DFT results

InMe3 adsorbed on amorphous HfO2 with 6.7 OH per nm², molecularly adsorbed at 0.84 per nm² by r²SCAN+rVV10 (remark: one small patch, and a learned potential made the glass) → deformation energy of the surface 0.16 eV, deformation energy of the adsorbate 0.23 eV, interaction energy of the deformed adsorbate and surface -1.61 eV, nonlocal dispersion term of the adsorption energy -0.47 eV
[In(C2O4)3]3- (solvent: water), distorted octahedral, singlet, ligand bound by 6 carboxyl O; ligand, in any protonation state: oxalate by B3LYP-D4/C-PCM with no outer waters → zero-point energy 204.1 kJ/mol, coordination number of In 6
the reaction Cu(hfac)2* → Cu(CF3C(O)CC(CF3)O)(hfac)* + H* on Al-terminated θ-CuAl2(001) precovered with 3.8 C2H5 per nm², 1.83 nm² cell, hfac: hexafluoroacetylacetonate by r²SCAN+rVV10//rev-vdW-DF2 (remark: the same calculation in rev-vdW-DF2 missed its lab check on clean surfaces' barriers; the surface itself rearranges; the barrier may be too high, as the path starts above the reactants' lowest state; the layer rearranges into a higher form than its reference, and a lower one may exist) → activation barrier from the adsorbed reactant 2.09 eV
TiO2 etching in water (cluster Ti(OH)3-OTi(OH)3, Ti-O bond broken by 2 HF), pathway via initial coordination of the entering group to the metal, an alternative to the lowest one located, 3 additional explicit waters, preassembled etchant at 1 mol/L by r²SCAN-D4/SMD//B3LYP-D4 (remark: this method missed its lab check; the metal has fewer neighbors than in many solids, so may react far more easily than its film; the metal may hold too few waters; ωB97M-V's barriers on metals are below measured ones; forms with a further bridge, which can be much lower, were left out) → Gibbs energy barrier at 25 °C (largest rise from the reactants or any minimum reached first) 40.1 kJ/mol